We ran r2SCAN on a freestanding (10$\bar{1}$0) thin film (t = 0.51 nm) of TaN [P$\bar{6}$m2] (4 atomic planes, asymmetric terminations, upper face ending in Ta, 300 K, conduction in the [0001] direction, site-projected within atomic spheres) (remark: a lower magnetic state may have been missed) and found that its share of the ballistic conductance (layer 1 from the top, Ta) is 76.5 %, its share of the ballistic conductance (layer 2 from the top, N) is 7.6 %, its share of the ballistic conductance (layer 3 from the top, Ta) is 12.1 % and its share of the ballistic conductance (layer 4 from the top, N) is 3.7 %.

When a free-standing wire, 1.27 nm across and running along [110], of Mo [Im$\bar{3}$m] (longitudinal transport at 300 K, 36 atoms per period, from projections onto atom-centered spheres) is calculated with r2SCAN (remark: the k-mesh may miscount a channel), the share of the ballistic conductance (on the undercoordinated atoms) is 78.0 %.

When a freestanding (111) thin film (t = 1.24 nm) of Cu [Fm$\bar{3}$m] (6 layers of atoms, upper face decorated with ordered nitrogen adatoms (9 nm⁻²), J ∥ [10$\bar{1}$], T = 300 K, decomposed by projected weight in spheres around the atoms) is calculated with r2SCAN (remark: the adsorbed layer is unstable against desorbing as molecules), the share of the ballistic conductance (on the adsorbed N) is 9.8 %, the share of the ballistic conductance (layer 1 from the top) is 16.1 %, the share of the ballistic conductance (layer 2 from the top) is 12.6 %, the share of the ballistic conductance (layer 3 from the top) is 15.9 %, the share of the ballistic conductance (layer 4 from the top) is 15.6 % and the share of the ballistic conductance (layer 5 from the top) is 15.0 %.

We ran r2SCAN on a free-standing wire, 1.03 nm across and running along [010], of PtSi [Pnma] (20 atoms per unit cell, composition Pt$_{10}$Si$_{10}$, T = 300 K, transport along the wire axis, projected onto atomic spheres) and found that its share of the ballistic conductance (on the undercoordinated atoms) is 70.0 %.

We ran r2SCAN on a free-standing 3.11 nm thick (111) film of Ir [Fm-3m] (14 atomic layers, with 7.8 O atoms/nm² adsorbed in an ordered layer on the top face, 300 K, current along [10-1], by projection on atomic spheres) and found that its share of the ballistic conductance (on the adsorbed O) is 0.5 %, its share of the ballistic conductance (layer 1 from the top) is 6.6 %, its share of the ballistic conductance (layer 2 from the top) is 7.0 %, its share of the ballistic conductance (layer 3 from the top) is 6.4 %, its share of the ballistic conductance (layer 4 from the top) is 6.7 % and its share of the ballistic conductance (layer 5 from the top) is 7.1 %.

When a freestanding (100) thin film (t = 1.31 nm) of CoSi [P2$_{1}$3] (projected on atom-centered spheres, at 300 K, transport along the better-conducting in-plane <100> axis, 24 atomic layers thick, two Co/Si surfaces each cut 0.87 Å above the adjacent Co/Si layer) is calculated with r2SCAN (remark: magnetic here, unlike the bulk, perhaps spuriously; functionals differ widely on its moments), the share of the ballistic conductance (layer 19 from the top, Si) is 0.4 %, the share of the ballistic conductance (layer 20 from the top, Co) is 7.6 %, the share of the ballistic conductance (layer 21 from the top, Co) is 11.0 %, the share of the ballistic conductance (layer 22 from the top, Si) is 1.3 %, the share of the ballistic conductance (layer 23 from the top, Si) is 1.2 % and the share of the ballistic conductance (layer 24 from the top, Co) is 6.7 %.

We ran r2SCAN on a free-standing 0.63 nm diameter [111] nanowire of TiN [Fm-3m] (24 atoms per repeat, as Ti12N12, 300 K, current along the wire, by projection on atomic spheres) (remark: magnetic here, unlike the bulk, perhaps spuriously) and found that its share of the ballistic conductance (on the undercoordinated atoms) is 77.0 %.

We ran r2SCAN on a freestanding (100) thin film (t = 0.61 nm) of Al$_{3}$Sc [Pm$\bar{3}$m] (3 atomic planes, both outermost planes Al, [010] transport at 300 K, from projections onto atom-centered spheres) and found that its share of the ballistic conductance (layer 1 from the top, Al) is 21.6 % and its share of the ballistic conductance (layer 2 from the top, Al/Sc) is 56.9 %.

When a freestanding (111) thin film (t = 1.24 nm) of NiSi$_{2}$ [Fm$\bar{3}$m] (12-atomic-layer slab, Si-terminated on both sides, unrelaxed spacing of 0.78 Å to the subsurface Ni layer, ordered F adlayer (8 atoms/nm²) on the top surface, T = 300 K, transport along [10$\bar{1}$], projected onto atomic spheres) is calculated with r2SCAN, the share of the ballistic conductance (layer 12 from the top, Si) is 9.6 %.

When a free-standing 1.8 nm thick (112) film of TaAs [I41md] (16 atomic layers, unlike faces with the top one Ta-terminated, 300 K, current along [1-10], by projection on atomic spheres) is calculated with r2SCAN (remark: magnetic here, unlike the bulk, perhaps spuriously; functionals differ widely on its moments; very sensitive to the Fermi level), the share of the ballistic conductance (layer 13 from the top, Ta) is 5.4 %, the share of the ballistic conductance (layer 14 from the top, As) is 1.2 %, the share of the ballistic conductance (layer 15 from the top, Ta) is 16.5 % and the share of the ballistic conductance (layer 16 from the top, As) is 1.7 %.

When a freestanding (100) thin film (t = 0.77 nm) of NiSi [Pnma] (12-atomic-layer slab, Si-terminated on both sides, unrelaxed spacing of 0.87 Å to the subsurface Ni layer, ordered O adlayer (5.4 atoms/nm²) on the top surface, T = 300 K, transport along [010], projected onto atomic spheres) is calculated with r2SCAN, the share of the ballistic conductance (on the adsorbed O) is 3.0 %, the share of the ballistic conductance (layer 1 from the top, Si) is 1.5 %, the share of the ballistic conductance (layer 2 from the top, Ni) is 17.2 %, the share of the ballistic conductance (layer 3 from the top, Ni) is 10.6 %, the share of the ballistic conductance (layer 4 from the top, Si) is 4.0 % and the share of the ballistic conductance (layer 5 from the top, Si) is 2.0 %.

We ran r2SCAN on a free-standing wire, 1.52 nm across and running along [110], of RuAl [Pm$\bar{3}$m] (58 atoms per unit cell, composition Al$_{29}$Ru$_{29}$, T = 300 K, transport along the wire axis, projected onto atomic spheres) (remark: magnetic here, unlike the bulk, perhaps spuriously; functionals differ widely on its moments; the k-mesh may miscount a channel) and found that its share of the ballistic conductance (on the undercoordinated atoms) is 55.0 %.

We ran r2SCAN on a free-standing 0.65 nm thick (100) film of TiSi [Pnma] (8 atomic layers, both faces Ti-terminated and cut 0.86 Å above the next Si layer, 300 K, current along [010], by projection on atomic spheres) (remark: very sensitive to the Fermi level) and found that its share of the ballistic conductance (layer 1 from the top, Ti) is 27.6 %, its share of the ballistic conductance (layer 2 from the top, Si) is 2.8 %, its share of the ballistic conductance (layer 3 from the top, Si) is 0.5 %, its share of the ballistic conductance (layer 4 from the top, Ti) is 18.9 %, its share of the ballistic conductance (layer 5 from the top, Ti) is 19.0 % and its share of the ballistic conductance (layer 6 from the top, Si) is 0.5 %.

When a freestanding (110) thin film (t = 0.68 nm) of WSi$_{2}$ [I4/mmm] (3 layers of atoms, upper face decorated with ordered oxygen adatoms (5.6 nm⁻²), J ∥ [1$\bar{1}$$\bar{1}$], T = 300 K, decomposed by projected weight in spheres around the atoms) is calculated with r2SCAN, the share of the ballistic conductance (on the adsorbed O) is 2.6 %, the share of the ballistic conductance (layer 1 from the top, W/Si) is 28.1 %, the share of the ballistic conductance (layer 2 from the top, W/Si) is 23.3 % and the share of the ballistic conductance (layer 3 from the top, W/Si) is 46.1 %.

When a freestanding (100) thin film (t = 3.04 nm) of Rh [Fm$\bar{3}$m] (decomposed using atomic-sphere projections, conduction along [011] at 300 K, film of 16 atomic planes) is calculated with r2SCAN, the share of the ballistic conductance (layer 1 from the top) is 7.1 %, the share of the ballistic conductance (layer 2 from the top) is 6.6 %, the share of the ballistic conductance (layer 3 from the top) is 5.7 %, the share of the ballistic conductance (layer 4 from the top) is 6.3 %, the share of the ballistic conductance (layer 5 from the top) is 6.0 % and the share of the ballistic conductance (layer 6 from the top) is 5.9 %.

When a free-standing 1.95 nm thick (100) film of IrAl [Pm-3m] (13 atomic layers, both faces Al-terminated, 300 K, current along [010], by projection on atomic spheres) is calculated with r2SCAN (remark: the relaxation wasn't fully converged; magnetic here, unlike the bulk, perhaps spuriously), the share of the ballistic conductance (layer 7 from the top, Al) is 0.7 %.

When a free-standing 0.7 nm thick (10-10) film of Ru [P63/mmc] (6 atomic layers, both faces Ru-terminated and cut 0.78 Å above the next layer, 300 K, current along [1-210], by projection on atomic spheres) is calculated with r2SCAN (remark: magnetic here, unlike the bulk, perhaps spuriously; functionals differ widely on its moments), the share of the ballistic conductance (layer 1 from the top) is 19.8 %, the share of the ballistic conductance (layer 2 from the top) is 15.8 % and the share of the ballistic conductance (layer 3 from the top) is 14.4 %.

When a freestanding (110) thin film (t = 1.13 nm) of CoSi$_{2}$ [Fm$\bar{3}$m] (6 layers of atoms, upper face decorated with ordered oxygen adatoms (5 nm⁻²), J ∥ [1$\bar{1}$0], T = 300 K, decomposed by projected weight in spheres around the atoms) is calculated with r2SCAN, the share of the ballistic conductance (on the adsorbed O) is 1.6 %, the share of the ballistic conductance (layer 1 from the top, Co/Si) is 21.6 %, the share of the ballistic conductance (layer 2 from the top, Co/Si) is 17.0 %, the share of the ballistic conductance (layer 3 from the top, Co/Si) is 15.6 %, the share of the ballistic conductance (layer 4 from the top, Co/Si) is 13.8 % and the share of the ballistic conductance (layer 5 from the top, Co/Si) is 13.2 %.

We ran r2SCAN on a freestanding (0001) thin film (t = 3.98 nm) of MoP [P$\bar{6}$m2] (25 atomic planes, both outermost planes Mo, [11$\bar{2}$0] transport at 300 K, from projections onto atom-centered spheres) and found that its share of the ballistic conductance (layer 13 from the top, Mo) is 6.7 %.

We ran r2SCAN on a freestanding (100) thin film (t = 1.29 nm) of NiAl [Pm$\bar{3}$m] (conduction along [010] at 300 K, decomposed by atomic-sphere projection, ordered array of 6.1 oxygen adatoms per nm² on the upper face of 9 atomic layers ending in aluminum on both sides) and found that its share of the ballistic conductance (layer 6 from the top, Ni) is 19.0 %, its share of the ballistic conductance (layer 7 from the top, Al) is 1.9 %, its share of the ballistic conductance (layer 8 from the top, Ni) is 20.3 % and its share of the ballistic conductance (layer 9 from the top, Al) is 3.1 %.

When a freestanding (110) thin film (t = 4.04 nm) of W [Im$\bar{3}$m] (decomposed using atomic-sphere projections, conduction along [1$\bar{1}$$\bar{1}$] at 300 K, film of 18 atomic planes) is calculated with r2SCAN, the share of the ballistic conductance (layer 1 from the top) is 10.4 %, the share of the ballistic conductance (layer 2 from the top) is 5.0 %, the share of the ballistic conductance (layer 3 from the top) is 5.2 %, the share of the ballistic conductance (layer 4 from the top) is 4.9 %, the share of the ballistic conductance (layer 5 from the top) is 4.8 % and the share of the ballistic conductance (layer 6 from the top) is 4.8 %.

We ran r2SCAN on a free-standing wire, 0.6 nm across and running along [2$\bar{1}$$\bar{1}$0], of WC [P$\bar{6}$m2] (8 atoms per unit cell, composition W$_{4}$C$_{4}$, T = 300 K, transport along the wire axis, projected onto atomic spheres) and found that its share of the ballistic conductance (on the undercoordinated atoms) is 99.0 %.

When a free-standing 3.13 nm thick (100) film of RhAl [Pm-3m] (21 atomic layers, both faces Al-terminated, 300 K, current along [010], by projection on atomic spheres) is calculated with r2SCAN (remark: magnetic here, unlike the bulk, perhaps spuriously), the share of the ballistic conductance (layer 7 from the top, Al) is 0.6 %, the share of the ballistic conductance (layer 8 from the top, Rh) is 7.5 %, the share of the ballistic conductance (layer 9 from the top, Al) is 0.7 %, the share of the ballistic conductance (layer 10 from the top, Rh) is 7.5 % and the share of the ballistic conductance (layer 11 from the top, Al) is 0.6 %.

We ran r2SCAN on a freestanding (110) thin film (t = 1.17 nm) of Ta [Im$\bar{3}$m] (5 layers of atoms, upper face decorated with ordered chlorine adatoms (6.5 nm⁻²), J ∥ [1$\bar{1}$$\bar{1}$], T = 300 K, decomposed by projected weight in spheres around the atoms) and found that its share of the ballistic conductance (on the adsorbed Cl) is 0.9 %, its share of the ballistic conductance (layer 1 from the top) is 18.4 %, its share of the ballistic conductance (layer 2 from the top) is 17.2 %, its share of the ballistic conductance (layer 3 from the top) is 21.3 %, its share of the ballistic conductance (layer 4 from the top) is 18.7 % and its share of the ballistic conductance (layer 5 from the top) is 23.5 %.

We ran r2SCAN on a freestanding (101) thin film (t = 0.42 nm) of IrSi [Pnma] (conduction along [010] at 300 K, partitioned by atomic-sphere projection weights, slab of 6 atomic layers cleaved to leave Ir 0.21 Å above the underlying Si plane on each face) (remark: partly reconstructed from the ideal cut) and found that its share of the ballistic conductance (layer 1 from the top, Ir) is 44.9 %, its share of the ballistic conductance (layer 2 from the top, Si) is 2.7 % and its share of the ballistic conductance (layer 3 from the top, Si) is 2.4 %.

When a freestanding (100) thin film (t = 0.5 nm) of Nb [Im$\bar{3}$m] (decomposed using atomic-sphere projections, conduction along [001] at 300 K, film of 3 atomic planes) is calculated with r2SCAN, the share of the ballistic conductance (layer 1 from the top) is 39.5 % and the share of the ballistic conductance (layer 2 from the top) is 21.1 %.

When a freestanding (001) thin film (t = 1.07 nm) of TiSi$_{2}$ [Fddd] (a < b < c setting, 5 atomic layers thick, ordered N adlayer of 5.1 atoms/nm² on the top surface, T = 300 K, transport along [1$\bar{1}$0], projected onto atomic spheres) is calculated with r2SCAN, the share of the ballistic conductance (on the adsorbed N) is 1.1 %, the share of the ballistic conductance (layer 1 from the top, Ti/Si) is 27.7 %, the share of the ballistic conductance (layer 2 from the top, Ti/Si) is 18.7 %, the share of the ballistic conductance (layer 3 from the top, Ti/Si) is 16.3 %, the share of the ballistic conductance (layer 4 from the top, Ti/Si) is 13.5 % and the share of the ballistic conductance (layer 5 from the top, Ti/Si) is 22.6 %.

When a freestanding (100) thin film (t = 1.24 nm) of Au [Fm$\bar{3}$m] (decomposed using atomic-sphere projections, conduction along [011] at 300 K, film of 6 atomic planes) is calculated with r2SCAN, the share of the ballistic conductance (layer 1 from the top) is 16.4 %, the share of the ballistic conductance (layer 2 from the top) is 16.2 % and the share of the ballistic conductance (layer 3 from the top) is 17.4 %.

We ran r2SCAN on a free-standing 0.99 nm thick (110) film of CuAl2 [I4/mcm] (9 atomic layers, both faces Al-terminated and cut 1.35 Å above the next Al layer, with 4.9 O atoms/nm² adsorbed in an ordered layer on the top face, 300 K, current along [001], by projection on atomic spheres) and found that its share of the ballistic conductance (layer 6 from the top, Al) is 4.5 %, its share of the ballistic conductance (layer 7 from the top, Cu) is 27.4 %, its share of the ballistic conductance (layer 8 from the top, Al) is 4.9 % and its share of the ballistic conductance (layer 9 from the top, Al) is 11.2 %.

When a freestanding (111) thin film (t = 1.77 nm) of RuSi [Pm$\bar{3}$m] (21 atomic planes, both outermost planes Si, [10$\bar{1}$] transport at 300 K, from projections onto atom-centered spheres) is calculated with r2SCAN, the share of the ballistic conductance (layer 1 from the top, Si) is 2.1 %, the share of the ballistic conductance (layer 2 from the top, Ru) is 10.5 %, the share of the ballistic conductance (layer 3 from the top, Si) is 2.0 %, the share of the ballistic conductance (layer 4 from the top, Ru) is 8.2 %, the share of the ballistic conductance (layer 5 from the top, Si) is 1.5 % and the share of the ballistic conductance (layer 6 from the top, Ru) is 6.6 %.

When a free-standing 1.22 nm thick (100) film of PtAl [P213] (10 atomic layers, both faces Al/Pt-terminated and cut 0.92 Å above the next Al/Pt layer, 300 K, current along the more conductive in-plane <100> axis, by projection on atomic spheres) is calculated with r2SCAN, the share of the ballistic conductance (layer 1 from the top, Al/Pt) is 12.0 %, the share of the ballistic conductance (layer 2 from the top, Al/Pt) is 11.9 %, the share of the ballistic conductance (layer 3 from the top, Al/Pt) is 7.3 %, the share of the ballistic conductance (layer 4 from the top, Al/Pt) is 8.6 %, the share of the ballistic conductance (layer 5 from the top, Al/Pt) is 7.2 % and the share of the ballistic conductance (layer 6 from the top, Al/Pt) is 8.3 %.

We ran r2SCAN on a free-standing wire, 1.29 nm across and running along [110], of NbAs [I4$_{1}$md] (36 atoms per unit cell, composition Nb$_{18}$As$_{18}$, T = 300 K, transport along the wire axis, projected onto atomic spheres) (remark: partly reconstructed from the ideal cut; the k-mesh may miscount a channel) and found that its share of the ballistic conductance (on the undercoordinated atoms) is 68.0 %.